Q: What does r²SCAN give for Ag segregant at the O-terminated Mo(110)/SiO₂(0001) coincidence interface (SiO₂ as α-quartz) (substituting on the most open Mo site, one solute atom per 1.19 nm², matched at 17:6 surface cells, rotated by 4.7°, SiO₂ strained by -0.9% and -4.3%) (remark: not checked against measurements; an idealized interface, with no sites tried inside the SiO2; the partner has distorted)?
A: The E_seg vs. substitutional solute in bulk Mo (E_seg < 0: segregation favored) is -0.37 eV.

Q: What does r²SCAN give for Ar at the Σ17 (530)[001] symmetric tilt boundary in bcc Mo (A = 0.87 nm² per solute) (remark: this method missed its lab check)?
A: The solute segregation energy to the lowest-energy site from a substitutional site in bulk Mo (negative if bound) is -2.09 eV.

Task: estimate the r²SCAN result for Zn segregated to the coincidence interface between Mo(110) and Ru(0001) (Mo-site substitution (most open site), one solute atom every 1.05 nm², 15:16 lattice match of surface cells, rotated 24.7°, Ru under 3% and 0.9% strain) (remark: not checked against measurements; an idealized interface, with no sites tried inside the Ru).
Answer: E_seg vs. substitutional solute in bulk Mo (E_seg < 0: segregation favored) -0.39 eV

Q: What does GGA-PBEsol give for La at the coincidence interface of Mo(110) with Al-terminated α-Al2O3(0001) (one solute atom per 0.77 nm², matched at 11:4 surface cells, rotated by 7.1°, Al2O3 strained by 2.4% and -3.9%) (remark: not checked against measurements; an idealized interface, with no sites tried inside the Al2O3; the cell's two interfaces act on each other across the thin layer; a lower, rearranged form isn't counted)?
A: The solute segregation energy to the lowest-energy site from a substitutional site in bulk Mo (negative if bound) is -3.25 eV.

Task: estimate the GGA-PBEsol result for Sn segregated to the coincidence interface between Mo(110) and Si-terminated 3C-SiC(111) (0.84 nm² of interface per solute atom, surface cell ratio 6:5, relative rotation 19.5°, residual SiC strain 2.3% / 0.2%) (remark: not checked against measurements; an idealized interface, with no sites tried inside the SiC).
Answer: solute segregation energy to the lowest-energy site from a substitutional site in bulk Mo (negative if bound) -0.15 eV